DFT results

| Crystal | Space group | Case | Method | Remark | Result |
|---|---|---|---|---|---|
| Mo(110)-(2×1)-O, 0.5 ML O in threefold hollow sites | - | one impact of a neutral 50 eV Ar atom, incident at 55° from the normal, on a line that passes 1.28 Å from O 1.1 Å above the top and 1.56 Å from Mo at the top, slab at 0 K | r2SCAN molecular dynamics | one trajectory, not a mean | maximum depth d_max of Ar below the topmost host atom (negative above it) -1.69 Å; closest-approach distance r_min of the projectile to any molybdenum atom 2.00 Å; closest-approach distance r_min of the projectile to any oxygen atom 1.63 Å; maximum E_recoil over all Mo atoms of the slab 2.33 eV; maximum E_recoil over all O atoms of the slab 4.82 eV |
| ordered Hf0.5Zr0.5O2 | #7 | substitutional Si impurity at the Hf site paired with a substitutional Ta impurity at the Hf site, polar orthorhombic phase, Hf and Zr in alternate (001) planes, charge 0, spin 1/2, about C1 symmetry, nucleus: Zr with 7 O at 2.06 to 2.26 Å, 3.35 Å from the atom with the most spin | PBEsol on HSE06 geometries | not checked against measurements; this charge is never the stable one; the sign means little, as η is near 1 | C_Q(⁹¹Zr) -20.3 MHz |
| a single W adatom on one layer of pseudomorphic Ru on Pt(111) | - | - | PBEsol | the adatom is metastable, as it's lower once it enters or rearranges the surface; the added element's arrangement is assumed | energy change upon incorporation by exchange with a surface atom -0.973 eV |
| fluorinated monoclinic HfO2(-111), with 18.3 F per nm² | - | F atom (bonded to W; F-W 1.83 Å; one of 4 alike) of intact adsorbed WF6, coverage 0.76 per nm² | PBEsol ΔSCF on r2SCAN+rVV10 geometries | not checked against measurements; the surface is metastable, as it has a lower form; a bond of the surface opens | F 1s XPS chemical shift referenced to the F atom bonded to W in the free WF6 molecule -0.19 eV |
| Aurivillius-phase strontium bismuth tantalate | #36 | substitutional Ir impurity at the Bi site | HSE06 | spin-orbit coupling matters here, and is left out; less sure for a partly filled d or f shell; the carriers may be the host's own; a charge may not be stable; the host's gap is unsure | E(4+/3+) - E_VBM 0.73 eV; E_CBM - E(4+/3+) 3.03 eV |
| a shorted capacitor of wurtzite Al0.67Sc0.33N (0001) on Mo(110) and under Ru(0001) | - | 8 cation planes thick, ordered alloy with zigzag chains of the rarer cation, bcc Mo and hcp Ru strained to fit the film, abrupt single-domain model, polarized away from the top interface, at the interface that the polarization points away from | r2SCAN+rVV10 | not checked against measurements | distance between the film's outermost cation plane and the first electrode plane 2.53 Å; buckling Δz of the first electrode plane 0.12 Å; Q_Bader/A of the electrode's nearer half 1.94 e/nm²; mean N Bader charge (outermost N sites of the film) -1.93 e; maximum protrusion of film nitrogen beyond the film's outermost cations 0.67 Å |
| the reaction Al(N(CH3)2)3* + Ni(tmeda)Cl2* → Al(N(CH3)2)3Cl* + Ni(tmeda)Cl* on Al-terminated Ni2Al3(10-11) | - | tmeda: tetramethylethylenediamine | optB88-vdW//rev-vdW-DF2 | the same calculation in rev-vdW-DF2 missed its lab check; only an estimate, as no saddle converged | activation barrier from reactants adsorbed at infinite separation 4.42 eV |
| step SiH3CH3* → CH3* + SiH3* on the (111) surface of NiSi, Ni/Si-terminated, precovered with 0.6 iPr-dad per nm² | - | 1.54 nm² cell, iPr-dad: 1,4-diisopropyl-1,4-diazabutadiene | optB88-vdW//rev-vdW-DF2 | the same calculation in rev-vdW-DF2 missed its lab check on clean surfaces' barriers; a lower path, on which other bonds change too, may exist; the clean surface was searched harder than the layer; the clean surface's cell may differ in width; it binds differently on the clean surface | transition-state energy relative to that on the clean surface, both referenced to the gas phase 0.32 eV |